crystal; symmetry; system; functional; remark; result
AlRu2Sc8; #8; -; OFR2; -; density of states within about 0.4 eV of the Fermi energy 0.814 states/eV per atom
Rb2AgBiCl6; I4/m; -; PBEsol; without LO-TO splitting; highest-frequency Γ mode without LO–TO splitting 264 cm^-1
AgBSe2; #2; isolated sheet, 2 layers thick; HSE06+D3; -; calculated bandgap 2.24 eV
ζ-Nb2O5; -; Lu dopant on a Nb site (LuNb), 1-in-8 replacement; r²SCAN; -; "cell length a 12.90 Å; cell parameter along the b axis 4.936 Å; c-axis length 5.688 Å; mean dopant-site bond length (CN = 6) 2.184 Å; atomic volume change ΔΩ/Ω0 3.402 %"